Simulation summary

formula  space group  case  method  remark  result
Mo  Im-3m, cubic  pair of substitutional ruthenium (replacing molybdenum) and interstitial oxygen atoms, 108-site supercell, 2.75 Å apart, sharing no host neighbours, O beside 5 Mo  DFT-r2SCAN  not checked against measurements; the interaction reaches far, so further shells and periodic images may matter  binding energy (positive for attraction) 0.203 eV
1H-MoTe$_{2}$ monolayer, free-standing, with one top-side Te point vacancy and one V atom  -  -  RPBE on r²SCAN+rVV10 geometries  the same calculation in r2SCAN+rVV10 missed its lab check  binding energy at the most stable site, relative to the free atom (positive = bound) 4.00 eV; energy of the most strongly bound site measured from the adatom state on the pristine sheet -2.53 eV
one F atom on freestanding graphene with an SW defect  -  -  rev-vdW-DF2 on r²SCAN+rVV10 geometries  barely checked against measurements  binding energy at the most stable site (relative to the free atom, positive if bound) 2.82 eV; E(adsorbed) − E(sheet) − ½E(F$_{2}$), deepest site -1.65 eV; deepest-site energy with respect to the adsorbed atom on the undefected layer -0.93 eV
RuAl  Pm-3m, cubic  interstitial-interstitial N–O complex, CsCl type structure, 108-site supercell, 4.22 Å apart, sharing 1 host neighbour, N beside 2 Al and 4 Ru, O beside 2 Al and 3 Ru  RPBE on rescaled r²SCAN geometries  not checked against measurements; the interaction reaches far, so further shells and periodic images may matter  binding energy (positive for attraction) -0.088 eV
Al  Fm-3m, cubic  pair of substitutional manganese (replacing aluminum) and interstitial hydrogen atoms, 108-site supercell, 3.35 Å apart, sharing 2 host neighbours, H beside 4 Al  PBEsol on rescaled r²SCAN geometries  not checked against measurements  binding energy (positive for attraction) 0.043 eV
Ru  P63/mmc  Cu-S pair (Cu on Ru's site and S on Ru's site), 96-site supercell, 3.42 Å apart, on lattice sites 3.79 Å apart, sharing 4 host neighbours  DFT-r2SCAN  this method missed its lab check on indium's pairs in Cu and Ag  binding energy (positive for attraction) 0.081 eV
NiSi  Pnma, orthorhombic  defect pair of interstitial hydrogen and off-center carbon substituting for nickel, MnP type structure, 96-site supercell, 2.71 Å apart, sharing 1 host neighbour, C beside 4 Si and 1 Ni, H beside 3 Ni and 2 Si  DFT-r2SCAN  not checked against measurements; may include binding to the vacancy beside C; the interaction reaches far, so further shells and periodic images may matter  binding energy (positive for attraction) 0.087 eV
CuAl$_{2}$  I4/mcm, tetragonal  pair of substitutional manganese (replacing copper) and interstitial fluorine atoms, θ phase structure, 96-site supercell, 4.24 Å apart, sharing no host neighbours, F beside 2 Al  DFT-r2SCAN  not checked against measurements; the functionals find different magnetic states  binding energy (positive for attraction) -0.019 eV
Rh  Fm-3m, cubic  interstitial-interstitial C–O complex, 108-site supercell, 4.15 Å apart, sharing no host neighbours, C beside 6 Rh, O beside 4 Rh  DFT-r2SCAN  not checked against measurements; may not be converged with the cell's size  binding energy (positive for attraction) 0.023 eV
single Zr atom on S-deficient freestanding monolayer 1T-TiS$_{2}$, with a closest pair of S atoms removed from the top and bottom surfaces  -  -  RPBE on r²SCAN+rVV10 geometries  the same calculation in r2SCAN+rVV10 missed its lab check; the empty opening is metastable; at its deepest site the atom has taken the place of one Ti, which it pushed off; a lower state that displaces an atom of the sheet isn't counted  binding energy at the most stable site, relative to the free atom (positive = bound) 6.58 eV; energy of the most strongly bound site measured from the adatom state on the pristine sheet -0.41 eV
lone scandium adatom on suspended monolayer 1H-TaS$_{2}$ with one oxygen dopant replacing an S atom of the upper face  -  -  r²SCAN+rVV10 on rev-vdW-DF2 geometries  this method missed its lab check; noisy, as this method makes the sheet falsely magnetic  binding energy at the most stable site, relative to the free atom (positive = bound) 6.89 eV; transition-state energy for penetration relative to the free atom -2.73 eV; energy of the most strongly bound site measured from the adatom state on the pristine sheet -0.63 eV; transition-state energy for passing through the sheet, relative to an adatom on the pristine sheet 3.53 eV
Cu  Fm-3m, cubic  pair of substitutional rhodium (replacing copper) and interstitial nitrogen atoms, 108-site supercell  RPBE on rescaled r²SCAN geometries  not checked against measurements  binding energy E$_{b}$ in the most energetically favorable arrangement identified (positive values indicate attraction) 0.158 eV
one Br atom on suspended 1H-WSe$_{2}$ monolayer with a closest-spaced top–bottom pair of Se vacancies  -  -  HSE06-D3(BJ) on r²SCAN+rVV10 geometries  barely checked against measurements  binding energy at the most stable site (relative to the free atom, positive if bound) 3.10 eV; E(adsorbed) − E(sheet) − ½E(Br$_{2}$), deepest site -1.95 eV; deepest-site energy with respect to the adsorbed atom on the undefected layer -2.25 eV
Ca/1H-WSe$_{2}$ free-standing monolayer with a four-Se vacancy cluster made of two adjacent empty columns (one Ca atom)  -  -  RPBE on r²SCAN+rVV10 geometries  the same calculation in r2SCAN+rVV10 missed its lab check  binding energy at the most stable site, relative to the free atom (positive = bound) 2.74 eV; energy of the most strongly bound site measured from the adatom state on the pristine sheet -2.68 eV
one lead atom on an unsupported GaSe monolayer with one selenium vacancy on the upper side  -  -  HSE06+rVV10 on r²SCAN+rVV10 geometries  the same calculation in r2SCAN+rVV10 missed its lab check; may not be converged  binding energy at the most stable site, relative to the free atom (positive = bound) 2.75 eV; transition-state energy for penetration relative to the free atom -0.21 eV; energy of the most strongly bound site measured from the adatom state on the pristine sheet -1.95 eV; transition-state energy for passing through the sheet, relative to an adatom on the pristine sheet 0.60 eV
one niobium atom on an unsupported GaSe monolayer with one selenium vacancy on the upper side  -  -  rev-vdW-DF2 on r²SCAN+rVV10 geometries  the same calculation in r2SCAN+rVV10 missed its lab check  binding energy at the most stable site, relative to the free atom (positive = bound) 6.13 eV; transition-state energy for penetration relative to the free atom -2.43 eV; energy of the most strongly bound site measured from the adatom state on the pristine sheet -4.46 eV; transition-state energy for passing through the sheet, relative to an adatom on the pristine sheet -0.76 eV
one Pd adatom on free-standing monolayer 1H-MoS$_{2}$ with two S vacancies, one per face at the closest possible separation, under 4% biaxial tensile strain  -  -  RPBE on r²SCAN+rVV10 geometries  the same calculation in r2SCAN+rVV10 missed its lab check  binding energy at the most stable site, relative to the free atom (positive = bound) 3.36 eV; transition-state energy for penetration relative to the free atom -1.63 eV; energy of the most strongly bound site measured from the adatom state on the pristine sheet -1.59 eV; transition-state energy for passing through the sheet, relative to an adatom on the pristine sheet 0.14 eV
single Hf atom on S-deficient freestanding monolayer 1T-HfS$_{2}$, with a closest pair of S atoms removed from the top and bottom surfaces  -  -  rev-vdW-DF2 on r²SCAN+rVV10 geometries  the same calculation in r2SCAN+rVV10 missed its lab check; a site away from the opening is lower  binding energy at the most stable site, relative to the free atom (positive = bound) 5.53 eV; energy of the most strongly bound site measured from the adatom state on the pristine sheet -0.61 eV
one Sc atom on free-standing monolayer 1H-WS2 with a vacancy of one W and three of its S neighbours (cut from the upper face)  -  -  rev-vdW-DF2 on r²SCAN+rVV10 geometries  the same calculation in r2SCAN+rVV10 missed its lab check  binding energy at the most stable site, relative to the free atom (positive = bound) 6.35 eV; transition-state energy for penetration relative to the free atom -5.94 eV; energy of the most strongly bound site measured from the adatom state on the pristine sheet -4.54 eV; transition-state energy for passing through the sheet, relative to an adatom on the pristine sheet -4.13 eV
one S guest atom on suspended monolayer graphene with a V$_{2}$ vacancy in which the 4 rim carbons are replaced by N  -  -  RPBE-D3(0) on r²SCAN+rVV10 geometries  barely checked against measurements  binding energy at the most stable site (relative to the free atom, positive if bound) 1.55 eV; deepest-site energy with respect to the adsorbed atom on the undefected layer -0.94 eV
Ag  Fm-3m, cubic  substitutional In-Ni pair (both on Ag sites), 108-site supercell, 2.76 Å apart, on lattice sites 2.90 Å apart, sharing 4 host neighbours  PBEsol on rescaled r²SCAN geometries  the same calculation in r2SCAN missed its lab check on indium's pairs in Cu and Ag  binding energy (positive for attraction) 0.097 eV